r²SCAN+rVV10 predicts that BiO4I in Pca21, orthorhombic has a 2p-projected electron count per O site in the occupied bands of 4.9 and an O 2p-band center vs. VBM (occupied states) of -2.61 eV. r²SCAN predicts that Zn3AgHf2 in Fmmm, orthorhombic has a 5d-projected electron count per Hf site in the occupied bands of 3.5, a mean energy of the filled hafnium 5d states measured from the Fermi level of -2.09 eV, a 4d-projected electron count per Ag site in the occupied bands of 9.7, a mean energy of the filled silver 4d states measured from the Fermi level of -5.53 eV, a 3d-projected electron count per Zn site in the occupied bands of 9.9 and a mean energy of the filled zinc 3d states measured from the Fermi level of -7.39 eV. r²SCAN predicts that Rb2Al2O9P2 in P-1, triclinic has a 4p-projected electron count per Rb site in the occupied bands of 6.0, a Rb 4p-band center vs. VBM (occupied states) of -8.37 eV, a 3p-projected electron count per Al site in the occupied bands of 0.7, an Al 3p-band center vs. VBM (occupied states) of -4.09 eV, a 3p-projected electron count per P site in the occupied bands of 1.1 and a P 3p-band center vs. VBM (occupied states) of -4.99 eV. r²SCAN+rVV10 gives W3MoSe6S2 in P3m1 a 5d-projected electron count per W site in the occupied bands of 5.0, a W 5d-band center vs. VBM (occupied states) of -3.43 eV, a 4d-projected electron count per Mo site in the occupied bands of 5.2, a Mo 4d-band center vs. VBM (occupied states) of -3.03 eV, a 4p-projected electron count per Se site in the occupied bands of 4.2 and a Se 4p-band center vs. VBM (occupied states) of -3.63 eV. r²SCAN gives Sc7SbS5 in Cmcm a 3p-projected electron count per S site in the occupied bands of 4.8 and a mean energy of the filled sulfur 3p states measured from the Fermi level of -5.52 eV. r²SCAN gives Sn2Rh2Ba in Fddd, orthorhombic a 5p-projected electron count per Sn site in the occupied bands of 2.8 and a mean energy of the filled tin 5p states measured from the Fermi level of -2.92 eV. r²SCAN+U predicts that Mn7CuLa8O24 in P4/mmm, tetragonal has a 3d-projected electron count per Mn site in the occupied bands of 4.9, a mean energy of the filled manganese 3d states measured from the Fermi level of -4.81 eV, a 2p-projected electron count per O site in the occupied bands of 5.0 and a mean energy of the filled oxygen 2p states measured from the Fermi level of -4.61 eV. r²SCAN gives BiCeSr2O6 in P21/c, monoclinic a 6p-projected electron count per Bi site in the occupied bands of 1.2, a mean energy of the filled bismuth 6p states measured from the Fermi level of -4.88 eV, a 2p-projected electron count per O site in the occupied bands of 5.0 and a mean energy of the filled oxygen 2p states measured from the Fermi level of -3.07 eV. r²SCAN gives TlAlGeO4 in P31c a 6s-projected electron count per Tl site in the occupied bands of 1.9, a Tl 6s-band center vs. VBM (occupied states) of -2.35 eV, a 6p-projected electron count per Tl site in the occupied bands of 0.4, a Tl 6p-band center vs. VBM (occupied states) of -2.13 eV, a 3p-projected electron count per Al site in the occupied bands of 0.7 and an Al 3p-band center vs. VBM (occupied states) of -3.65 eV. r²SCAN+rVV10 gives Mg2Ga2Se4S in P-3m1 a 4s-projected electron count per Ga site in the occupied bands of 1.0, a Ga 4s-band center vs. VBM (occupied states) of -7.60 eV, a 4p-projected electron count per Ga site in the occupied bands of 1.7, a 4p-projected electron count per Se site in the occupied bands of 4.7, a Se 4p-band center vs. VBM (occupied states) of -2.66 eV and a 3p-projected electron count per S site in the occupied bands of 5.4. r²SCAN+rVV10 gives CaKPSe4 in P21/m, monoclinic a 3p-projected electron count per K site in the occupied bands of 6.0, a K 3p-band center vs. VBM (occupied states) of -13.45 eV, a 3p-projected electron count per P site in the occupied bands of 3.0, a 4p-projected electron count per Se site in the occupied bands of 4.8 and a Se 4p-band center vs. VBM (occupied states) of -1.93 eV. r²SCAN+rVV10 predicts that Bi3TeSe6 in P21/m, monoclinic has a 6s-projected electron count per Bi site in the occupied bands of 2.0, a mean energy of the filled bismuth 6s states measured from the Fermi level of -11.07 eV, a 6p-projected electron count per Bi site in the occupied bands of 2.3, a 5s-projected electron count per Te site in the occupied bands of 1.9, a mean energy of the filled tellurium 5s states measured from the Fermi level of -12.36 eV and a 5p-projected electron count per Te site in the occupied bands of 3.5. r²SCAN gives IrRh2CoLa6 in R3, rhombohedral a 4d-projected electron count per Rh site in the occupied bands of 8.4, a mean energy of the filled rhodium 4d states measured from the Fermi level of -2.59 eV, a 5d-projected electron count per Ir site in the occupied bands of 8.0 and a mean energy of the filled iridium 5d states measured from the Fermi level of -2.69 eV. r²SCAN predicts that ordered Ga0.5Al0.5P in R3m, rhombohedral has a 4s-projected electron count per Ga site in the occupied bands of 1.0, a Ga 4s-band center vs. VBM (occupied states) of -6.96 eV, a 4p-projected electron count per Ga site in the occupied bands of 1.9, a 3p-projected electron count per Al site in the occupied bands of 1.7, a 3p-projected electron count per P site in the occupied bands of 3.9 and a P 3p-band center vs. VBM (occupied states) of -2.73 eV. r²SCAN+rVV10 predicts that C12H18N2O4 in P21, monoclinic has a 2p-projected electron count per C site in the occupied bands of 2.7, a C 2p-band center vs. VBM (occupied states) of -4.84 eV, a 1s-projected electron count per H site in the occupied bands of 0.7, a H 1s-band center vs. VBM (occupied states) of -4.98 eV, a 2p-projected electron count per O site in the occupied bands of 4.5 and an O 2p-band center vs. VBM (occupied states) of -3.26 eV. r²SCAN predicts that Os7U4Ge6 in Im-3m, cubic has a 6d-projected electron count per U site in the occupied bands of 2.9, a mean energy of the filled uranium 6d states measured from the Fermi level of -3.93 eV, a 5f-projected electron count per U site in the occupied bands of 3.0, a mean energy of the filled uranium 5f states measured from the Fermi level of -1.02 eV, a 5d-projected electron count per Os site in the occupied bands of 6.9 and a mean energy of the filled osmium 5d states measured from the Fermi level of -2.98 eV. r²SCAN predicts that Ca3In2Sn in Cmmm has a 5p-projected electron count per Sn site in the occupied bands of 3.7 and a mean energy of the filled tin 5p states measured from the Fermi level of -1.85 eV. r²SCAN gives Hf5Ge2Sb2 in Cmce a 5d-projected electron count per Hf site in the occupied bands of 3.2, a mean energy of the filled hafnium 5d states measured from the Fermi level of -2.55 eV, a 4s-projected electron count per Ge site in the occupied bands of 1.2, a mean energy of the filled germanium 4s states measured from the Fermi level of -9.68 eV, a 4p-projected electron count per Ge site in the occupied bands of 3.0 and a mean energy of the filled germanium 4p states measured from the Fermi level of -3.70 eV. r²SCAN predicts that Cr6BaS8 in R-3, rhombohedral has a 5p-projected electron count per Ba site in the occupied bands of 6.0, a Ba 5p-band center vs. VBM (occupied states) of -13.51 eV, a 3d-projected electron count per Cr site in the occupied bands of 4.8, a Cr 3d-band center vs. VBM (occupied states) of -2.66 eV, a 3p-projected electron count per S site in the occupied bands of 4.8 and a S 3p-band center vs. VBM (occupied states) of -3.97 eV. r²SCAN+rVV10 predicts that SnTeI6 in C2/m, monoclinic has a 5p-projected electron count per I site in the occupied bands of 5.2 and a mean energy of the filled iodine 5p states measured from the Fermi level of -2.25 eV. r²SCAN predicts that Au2Cu5Pd in I4/mmm, tetragonal has a 4d-projected electron count per Pd site in the occupied bands of 9.5, a mean energy of the filled palladium 4d states measured from the Fermi level of -2.93 eV, a 3d-projected electron count per Cu site in the occupied bands of 9.8, a mean energy of the filled copper 3d states measured from the Fermi level of -2.55 eV, a 5d-projected electron count per Au site in the occupied bands of 9.7 and a mean energy of the filled gold 5d states measured from the Fermi level of -5.04 eV. r²SCAN predicts that CoSrGe3 in Cmmm, orthorhombic has a 3d-projected electron count per Co site in the occupied bands of 8.0, a mean energy of the filled cobalt 3d states measured from the Fermi level of -1.78 eV, a 4s-projected electron count per Ge site in the occupied bands of 1.5, a mean energy of the filled germanium 4s states measured from the Fermi level of -8.50 eV, a 4p-projected electron count per Ge site in the occupied bands of 2.9 and a mean energy of the filled germanium 4p states measured from the Fermi level of -2.86 eV. r²SCAN+U predicts that Pu4NpO10 in I4/m, tetragonal has a 6d-projected electron count per Np site in the occupied bands of 1.3, a Np 6d-band center vs. VBM (occupied states) of -4.08 eV, a 5f-projected electron count per Np site in the occupied bands of 3.7, a Np 5f-band center vs. VBM (occupied states) of -0.76 eV, a 6d-projected electron count per Pu site in the occupied bands of 1.3 and a Pu 6d-band center vs. VBM (occupied states) of -4.09 eV. r²SCAN gives FeCrVTi in P4mm, tetragonal a 3d-projected electron count per Fe site in the occupied bands of 6.8 and a mean energy of the filled iron 3d states measured from the Fermi level of -2.39 eV.